Computed values

a shorted capacitor of polar (Pca21) HfO2 (001) between Ti-ended TiN(111) electrodes, 6 cation planes thick, rock-salt TiN strained to fit the film, abrupt single-domain model, polarization counted from cubic fluorite / r2SCAN+rVV10 (remark: not checked against measurements; the film is so thin that its interfaces distort its middle) / zero-field surface-normal polarization of the local structure at mid-thickness (cubic fluorite taken as P = 0): 55.6 μC/cm² / electric flux density at the center of the film: 55.9 μC/cm² / out-of-plane strain at the film centre with respect to bulk constrained to the same in-plane lattice: -0.2 %
polar Pca2_1 Hf0.5Zr0.5O2(001) slab between the (110) faces of two tungsten electrodes shorted together, 8 cation planes thick, ordered alloy, bcc W strained to fit the film, abrupt single-domain model, polarization counted from cubic fluorite, with Nb in place of all the outermost cations and 1/2 O added for each outermost cation at its top interface, polarized toward the top interface / r2SCAN+rVV10 (remark: not checked against measurements) / zero-field surface-normal polarization of the local structure at mid-thickness (cubic fluorite taken as P = 0): 55.2 μC/cm² / electric flux density at the center of the film: 55.1 μC/cm² / out-of-plane strain at the film centre with respect to bulk constrained to the same in-plane lattice: -0.1 % / average out-of-plane polar cation–anion displacement in the bulk: 0.29 Å
a shorted capacitor of wurtzite AlN (0001) between Al(110) electrodes, 8 cation planes thick, fcc Al strained to fit the film, abrupt single-domain model / r2SCAN+rVV10 (remark: not checked against measurements) / zero-field surface-normal polarization of the local structure at mid-thickness (layered hexagonal P6₃/mmc phase taken as P = 0): 135.4 μC/cm² / electric flux density at the center of the film: 135.5 μC/cm² / out-of-plane strain at the film centre with respect to bulk constrained to the same in-plane lattice: 0.1 % / average out-of-plane polar cation–anion displacement in the bulk: 0.59 Å
shorted capacitor of monoclinic (P21/c) ZrO2 (001) between Ti-ended TiN(111) electrodes, 8 cation planes thick, clamped to the polar phase's lattice, twofold axis a along the polar phase's long axis, rock-salt TiN strained to fit the film, abrupt single-domain model / r2SCAN+rVV10 (remark: not checked against measurements) / zero-field surface-normal polarization of the local structure at mid-thickness (cubic fluorite taken as P = 0): 0.0 μC/cm² / electric flux density at the center of the film: 0.0 μC/cm² / out-of-plane strain at the film centre with respect to bulk constrained to the same in-plane lattice: 1.3 %
a shorted capacitor of polar (Pca21) Hf0.5Zr0.5O2 (111) between Ru(0001) electrodes, 6 cation planes thick, ordered alloy, hcp Ru strained to fit the film, abrupt single-domain model, polarization counted from cubic fluorite, with Y in place of all the outermost cations and 1/2 O removed for each outermost cation at its top interface, polarized away from the top interface / r2SCAN+rVV10 (remark: not checked against measurements) / zero-field surface-normal polarization of the local structure at mid-thickness (cubic fluorite taken as P = 0): 26.8 μC/cm² / electric flux density at the center of the film: 25.1 μC/cm² / out-of-plane strain at the film centre with respect to bulk constrained to the same in-plane lattice: 0.0 % / average out-of-plane polar cation–anion displacement in the bulk: 0.17 Å
Pca2_1 Hf0.5Zr0.5O2(001) ferroelectric capacitor with Rh(001) electrodes under short-circuit boundary conditions, 8 cation planes thick, ordered alloy, fcc Rh strained to fit the film, abrupt single-domain model, polarization counted from cubic fluorite / r2SCAN+rVV10 (remark: not checked against measurements; the electrode is strained by up to 6.2%; an electrode reconstructed) / zero-field surface-normal polarization of the local structure at mid-thickness (cubic fluorite taken as P = 0): 61.0 μC/cm² / electric flux density at the center of the film: 62.1 μC/cm² / out-of-plane strain at the film centre with respect to bulk constrained to the same in-plane lattice: -0.3 %
V(001)/P4mm-BaTiO3(001)/V(001) junction in short circuit, 16 cation planes thick, ending in TiO2 below and BaO above, bcc V strained to fit the film, abrupt single-domain model, polarized away from the top interface / r2SCAN+rVV10 (remark: not checked against measurements; the electrode is strained by up to 5.9%; carriers spilled into the film in r2SCAN+rVV10, so barriers and fields reflect a pinned band edge, not the interface) / polarization perpendicular to the film for the geometry of its central layers, taken at zero electric field: 36.5 μC/cm² / electric flux density at the center of the film: 37.1 μC/cm²
a shorted capacitor of polar (Pca21) Hf0.5Zr0.5O2 (111) between Ti(0001) electrodes, 6 cation planes thick, ordered alloy, hcp Ti strained to fit the film, abrupt single-domain model, polarization counted from cubic fluorite / r2SCAN+rVV10 (remark: not checked against measurements; the electrode is strained by up to 7.9%; an electrode reconstructed) / zero-field surface-normal polarization of the local structure at mid-thickness (cubic fluorite taken as P = 0): 33.9 μC/cm² / electric flux density at the center of the film: 34.4 μC/cm² / out-of-plane strain at the film centre with respect to bulk constrained to the same in-plane lattice: -0.1 %
a shorted capacitor of polar (Pca21) Hf0.5Zr0.5O2 (001) between Mo(110) electrodes, 8 cation planes thick, ordered alloy, bcc Mo strained to fit the film, abrupt single-domain model, polarization counted from cubic fluorite, with W in place of all the outermost cations and 1 O added for each outermost cation at its top interface, polarized away from the top interface / r2SCAN+rVV10 (remark: not checked against measurements; the film became distorted at an interface) / zero-field surface-normal polarization of the local structure at mid-thickness (cubic fluorite taken as P = 0): 45.6 μC/cm² / electric flux density at the center of the film: 43.6 μC/cm² / out-of-plane strain at the film centre with respect to bulk constrained to the same in-plane lattice: 0.1 % / average out-of-plane polar cation–anion displacement in the bulk: 0.29 Å
MFM capacitor at 0 V (ferroelectric: Pca21 Hf0.5Zr0.5O2 (001), both electrodes: Si-terminated CoSi2 (001)), 8 cation planes thick, ordered alloy, fluorite-type CoSi2 strained to fit the film, abrupt single-domain model, polarization counted from cubic fluorite, with 1 O removed for each outermost cation at its top interface, polarized away from the top interface / r2SCAN+rVV10 (remark: not checked against measurements; the electrode is strained by up to 5.1%) / zero-field surface-normal polarization of the local structure at mid-thickness (cubic fluorite taken as P = 0): 55.4 μC/cm² / electric flux density at the center of the film: 55.4 μC/cm² / out-of-plane strain at the film centre with respect to bulk constrained to the same in-plane lattice: -0.1 %
wurtzite Al0.67Sc0.33N(0001) thin-film capacitor with its top and bottom Al(111) electrodes shorted together, 8 cation planes thick, ordered alloy with zigzag chains of the rarer cation, fcc Al strained to fit the film, abrupt single-domain model, with 1 N removed and 1 O added for each outermost cation at its top interface, polarized away from the top interface / r2SCAN+rVV10 (remark: not checked against measurements) / zero-field surface-normal polarization of the local structure at mid-thickness (layered hexagonal P6₃/mmc phase taken as P = 0): 109.4 μC/cm² / electric flux density at the center of the film: 110.9 μC/cm² / out-of-plane strain at the film centre with respect to bulk constrained to the same in-plane lattice: 0.3 % / average out-of-plane polar cation–anion displacement in the bulk: 0.50 Å
Pca2_1 Hf0.5Zr0.5O2(111) ferroelectric capacitor with Al(111) electrodes under short-circuit boundary conditions, 6 cation planes thick, ordered alloy, fcc Al strained to fit the film, abrupt single-domain model, polarization counted from cubic fluorite / r2SCAN+rVV10 (remark: not checked against measurements) / zero-field surface-normal polarization of the local structure at mid-thickness (cubic fluorite taken as P = 0): 32.3 μC/cm² / electric flux density at the center of the film: 32.5 μC/cm² / out-of-plane strain at the film centre with respect to bulk constrained to the same in-plane lattice: 0.0 % / average out-of-plane polar cation–anion displacement in the bulk: 0.17 Å